crystal & case & method & remark & thermodynamically stable charge state for all Fermi levels in the Si$_{0.25}$Ge$_{0.75}$ gap [e] \\
\hline
Ge dangling bond (backed by two Ge and one Si) with added H near the interface of SiO2 on relaxed Si0.25Ge0.75(001) & 0.5 angstroms inside the Si$_{0.25}$Ge$_{0.75}$ from interface 2 & HSE06 hybrid DFT & one site in one model; shallow levels aren't counted; a lower structure may be missing & 0.00 \\